Calculated properties

formula & system & method & remark & max. height of film O above the film's terminating cation layer [Å] \\
\hline
polar Pca2_1 Hf$_{0.5}$Zr$_{0.5}$O$_{2}$(001) slab between the (110) faces of two molybdenum electrodes shorted together & 8 cation planes thick, ordered alloy, bcc Mo strained to fit the film, abrupt single-domain model, polarization counted from cubic fluorite, with 1/2 O added and 1/2 H added for each outermost cation at its top interface, polarized away from the top interface, at the interface that the polarization points away from & r2SCAN+rVV10 & not checked against measurements & 1.81 \\
polar Pca2_1 Hf$_{0.5}$Zr$_{0.5}$O$_{2}$(111) slab between the (0001) faces of two ruthenium electrodes shorted together & 6 cation planes thick, ordered alloy, hcp Ru strained to fit the film, abrupt single-domain model, polarization counted from cubic fluorite, with 1/2 O removed and 1/2 N added for each outermost cation at its top interface, polarized toward the top interface, at the interface that the polarization points toward & r2SCAN+rVV10 & not checked against measurements & 0.47 \\